Formula; Space group; System; Theory; Remark; Result
amorphous In-Ga-Zn oxide (In:Ga:Zn = 1:1:4); -; "O atom (of a hydroxyl; neighbours Zn at 2.04 Å (which has 5 O), Zn at 2.04 Å (4 O), Zn at 2.09 Å (4 O); H at 1.002 Å; 1.0 Å from the defect) at interstitial H (charge -1; as a hydroxyl; nearest metals Zn at 2.3 Å, Zn at 2.5 Å, Zn at 2.5 Å, Zn at 2.6 Å and Ga at 2.9 Å)"; r2SCAN ΔSCF; "a learned potential made the glass; it may ionize in a larger cell; metals trap two of the electrons, and in HSE06 such forms are almost never as stable as charge +1; includes a lasting rearrangement of the glass; without the cell's charged background, about 0.2 eV higher per unit of positive charge"; O 1s XPS binding energy shift vs. the mean over O atoms in the defect-free film 1.01 eV
rutile SnO2; P42/mnm; Ir on Sn's site, charge +1, spin 1, about D2h symmetry, nucleus: O with 1 Ir at 1.97 Å and 2 Sn at 2.09 to 2.12 Å, 1.97 Å from the atom with the most spin, mean of 4 alike; HSE06; -; p-orbital spin population in the atom's PAW sphere 0.083 electrons
Ge-H bond breaking of GeH₂(SiH₃)-H, modeling SiGe, through acid hydrolysis with H₃O⁺ in aqueous medium; -; with 3 extra water molecules treated explicitly, 1 mol L⁻¹ etchant, direct pathway involving no adduct; ωB97M-V/C-PCM//B3LYP-D4; this method missed its lab check; "complexation free energy at 25 °C (reactant complex minus separated reactants) 48.3 kJ mol⁻¹; transition-state Gibbs energy with respect to the separated reactants at 25 °C (Ge-O bond forming, Ge-H bond breaking, 2 hydrogen transfers) 148.7 kJ mol⁻¹; Gibbs free energy of the product complex relative to the separated reactants at 25 °C 32.3 kJ mol⁻¹"
the aqueous oxidation of the Ga-As bond of Ga(OH)2(H2O)-AsH2 (a cluster model of GaAs) by Cl2; -; 3 further explicit waters, etchant at 1 mol/L, multistep oxidation; LC-ωPBE-D3(BJ)/SMD//B3LYP-D4; "this method missed its lab check; rough, as its top isn't a saddle; the metal has fewer neighbors than in many solids, so may react far more easily than its film; the metal may hold too few waters; ωB97M-V's barriers on metals are below measured ones"; "Gibbs free energy of activation ΔG‡ at 25 °C for the greatest climb from the reactants or any previously reached minimum 9.4 kJ mol⁻¹; log10 of the pseudo-first-order Eyring rate constant per bond in s⁻¹ at 25 °C and 1 mol/L etchant 11.1"
outward migration of carbon at Mo(100); -; C areal density 1.3 nm⁻², from the energetically preferred site 2.15–4.3 Å below the surface to that in the top 2.15 Å; r2SCAN+rVV10 on rescaled rev-vdW-DF2 geometries; the same calculation in rev-vdW-DF2 missed its lab check; overall barrier height excluding zero-point energy 1.55 eV
bare (100) facet of MgO; -; gain peak (mostly the antisymmetric C-H stretch of CH3 bonded to Mg and Si) in the infrared difference spectrum (after less before, reacting groups only, field normal to the surface, 20 cm-1 line width) of the step SiMe3(NMe2) → SiMe3* + NMe2*, cell covering 1.4 square nanometres; r2SCAN+rVV10; "not checked against measurements; the product may have lower forms"; IR intensity gained per cell (single-line equivalent at equal height) 4.9 km/mol
the reaction SiI3N(CH3)2* → N(CH3)2* + SiI3* on Si-terminated Mo5Si3(110); -; -; harmonic transition-state theory on optB88-vdW//rev-vdW-DF2; "the same calculation in rev-vdW-DF2 missed its lab check on barriers; the path may rise further; only an estimate, as no saddle converged"; "log10(k_f/s⁻¹) at 200 °C 11.8; log10(k_f/s⁻¹) at 300 °C 11.8; log10(k_f/s⁻¹) at 400 °C 11.8; log10(k_rev/s⁻¹) at 300 °C, per site at unit coverages -1.4; log10 of the fraction of gas-phase collisions with the surface that lead to reaction at 300 °C 0.0"
InP (indium(III) phosphide); F4̄3m; In recoil, PKA coordinated by 4 P, 144-atom supercell, 0 K, recoil direction [-1 -0.72 0.65], 11° from the direction to a bonded neighbor, impact parameter 0.5 Å with the P atom 2.5 Å ahead, single trajectory, PKA energy 17.2 eV; r2SCAN molecular dynamics; -; potential energy relative to the perfect crystal at 834.49 fs 10.60 eV
α-quartz germanium oxide; -; Ga_Ge, chemical potentials referenced to the elemental phases; HSE06; "not converged with the cell's size; not checked against measurements"; energy of formation for net charge +3 with the electron chemical potential at the VBM -1.97 eV
oxidation of SiH(NH₂)₂-H at its Si-H bond by HO₂⁻ in aqueous solution (cluster model of H-rich nitride or polysilazane); -; with 3 more explicit water molecules and 1 mol dm⁻³ etchant, oxidation in more than one step, not the most favourable route found; PBE0-D3(BJ)/SMD//B3LYP-D4; this method missed its lab check; Gibbs free energy of activation ΔG‡ at 25 °C for the greatest climb from the reactants or any previously reached minimum 52.4 kJ mol⁻¹
interstitial O in amorphous In-Ga-Zn oxide (In:Ga:Zn = 10:1:1); -; at a site where it rests at charge 0 as a peroxide ion, with O bonded to In at 2.12 Å, Ga at 2.15 Å, and O bonded to In at 2.17 Å, In at 2.18 Å; r²SCAN; "a learned potential made the glass; not checked against measurements, and a related check on crystals missed; a single hole may be bound too weakly; one site in one model; includes a lasting rearrangement of the glass; a lower form of another sort isn't counted"; "E_c − ε(2-/-) 0.83 eV; ε(2-/-) − E_v 0.16 eV"
zinc-blende gallium(III) phosphide; -; Asᵢ, defect charge of -1; r²SCAN; -; "distance between As and its nearest P neighbour 2.24 Å; As–P stretching force constant for the nearest P atom 11.6 eV/Å²; distance between As and its nearest Ga neighbour 2.33 Å; As–Ga stretching force constant for the nearest Ga atom 9.6 eV/Å²; As–Ga distance to the 2nd nearest Ga atom 2.37 Å; radial As–Ga force constant k_r (2nd closest neighbouring Ga atom) 8.2 eV/Å²"
amorphous indium zinc oxide with an atomic In:Zn ratio of 2:1; -; "Zn atom (bonded to 5 O; to 4 O without the defect; 2.69 Å from the defect) at interstitial H (charge -1; as a hydroxyl; nearest metals Zn at 2.4 Å, Zn at 2.7 Å, Zn at 2.7 Å, In at 2.8 Å and In at 2.9 Å)"; r²SCAN; "not checked against measurements; a learned potential made the glass; it may ionize in a larger cell; metals trap two of the electrons, and in HSE06 such forms are almost never as stable as charge +1; includes a lasting rearrangement of the glass; without the cell's charged background, about 0.2 eV higher per unit of positive charge; with the core hole its sign may differ"; "initial-state Zn 1s binding energy relative to the average for zinc in the defect-free film -0.54 eV; Zn 1s binding energy shift without final-state effects, relative to the same atom in the absence of the defect -0.40 eV"
gaseous Cr(C12H20N)2 (C12H20N has SMILES CC(C)(C)c1ccc(C(C)(C)C)[n-]1); -; from the crystalline phase in P4̄21c with Z_prim = 4; rev-vdW-DF2; -; "dipole moment μ 1.51 D; mean Cr-N bond length 2.175 Å; mean Cr-C bond length 2.137 Å"
Si-terminated TaSi₂(101̄2) with one Ta atom 4.2 Å below the surface replaced by Rh; -; -; rev-vdW-DF2; -; "vertical position of Rh above the clean surface's outermost atoms -4.20 Å; displacement Δr of Rh from its nominal lattice site 0.09 Å; nearest-neighbor Rh–Si distance 2.56 Å; QTAIM charge of Rh -0.67 e; greatest distance moved by a host atom 0.14 Å"
single V adatom supported on a WS₂ monolayer sheet; -; -; PBEsol; "the same calculation in r2SCAN+rVV10 missed its lab check on metal adatoms; a closer site of lower spin may have been missed"; adsorption energy relative to the free atom (negative = bound) -2.494 eV
diamond (carbon); -; Sc_C, charge 0, spin 1/2, about Cs symmetry, nucleus: C with 4 C at 1.52 to 1.55 Å, 2.23 Å from the atom with the most spin, mean of 2 alike; HSE06; -; "¹³C Fermi contact term a 29.7 MHz; axial component b of the carbon-13 hyperfine tensor (A∥ = a + 2b) 3.77 MHz; local spin population from Voronoi analysis 0.030 electrons; integrated s spin density inside the atomic PAW sphere 0.004 electrons; p-orbital spin population in the atom's PAW sphere 0.018 electrons"
polar orthorhombic hafnium dioxide; Pca2₁; F_O-C_O pair, charge 0, spin 1/2, on the O site with 3 Hf at a mean 2.10 Å and the O site with 4 Hf at a mean 2.18 Å, about C1 symmetry, nucleus: O with 4 Hf at 2.14 to 2.25 Å, 2.53 Å from the atom with the most spin; PBEsol on HSE06 geometries; "this charge is never the stable one; the electron may be partly the host's own; the sign means little, as η is near 1"; electric quadrupole interaction constant eQV_zz/h of O-17 1.10 MHz
VN (vanadium mononitride); Fm3̄m; shear plane (001), shear direction [110], remaining stresses zero; r²SCAN; "this method missed its lab check; in r2SCAN the structure is unstable, or nearly so, even before it's strained; run without spin, though a magnetic state lies lower at the highest stress; earlier instabilities weren't tested"; "theoretical shear strength at the first true-stress peak 34.1 GPa; normalized ideal shear strength τ_max/G 0.229"
Al(CH3)I2 adsorbed on Al-terminated D023-ZrAl3(110); -; -; RPBE//rev-vdW-DF2; "the same calculation in rev-vdW-DF2 missed its lab check; some starts fell apart, so it may be short-lived"; "E_ad (negative = bound) -1.02 eV; formation energy relative to Al(s), CH₄(g), HI(g) and H₂(g) -2.26 eV"
amorphous indium gallium oxide with an atomic In:Ga ratio of 1:2; -; O atom (neighbours Ga at 1.87 Å (which has 5 O), Ga at 1.88 Å (4 O), In at 2.14 Å (6 O)), sample 2, generated by quenching, no defect introduced, smeared by 1 eV, energy axis anchored to the peak position measured for ZnO; r2SCAN with half a core hole; "not checked against measurements; a learned potential made the glass"; "O K-edge absorption intensity at the top of peak 1 of 3 (as a cross section) 0.98 Mb; O K-edge XAS peak cross-section (peak 2 of 3) 1.31 Mb; oxygen K-edge X-ray absorption cross section at peak 3 of 3 0.66 Mb"
Br adsorbed on clean Rh(100), coverage 10.5 nm⁻²; -; reaction 1/2 Br2(g) → Br(surface), simulation cell with a 1.15 nm² cross-section parallel to the surface; RPBE//r2SCAN+rVV10; "r2SCAN+rVV10 missed its lab check; a rebuilt layer, which a real surface needn't reach; r2SCAN+rVV10's magnetism here may be an artefact"; "ΔE_r averaged over coverage from 0 to this value -1.02 eV; mean ΔE_rxn from 7.0 nm⁻² up to this coverage -0.17 eV"
TiSi₂ (titanium disilicide); Fddd; freestanding 1.24-nm-thick (111)-oriented thin film, a < b < c setting, 20 atomic layers, Si-terminated on both faces with the cut 0.28 Å above the next Si layer, ordered O adlayer of 4.4 atoms/nm² on the top face; PBEsol on rescaled r2SCAN geometries; partly reconstructed from the ideal cut; electronic density of states D(E_F) per atom of the conducting material 0.474 states/(eV atom)
acid dissociation [La(C₆H₆O₇)(H₂O)₇]⁺(aq) ⇌ [La(C₆H₅O₇)(H₂O)₆](aq) + H₂O + H⁺(aq); -; ligand, in any protonation state: citrate; ωB97M-V/C-PCM//B3LYP-D4 with no outer waters and a literature proton hydration energy; the same calculation in ωB97M-V/SMD missed its lab check; pKa value at 25 °C -2.6